Calculations on Rb2Te2 [P4/mbm] with r2SCAN+rVV10 yield a volume per atom of 39 A^3/atom.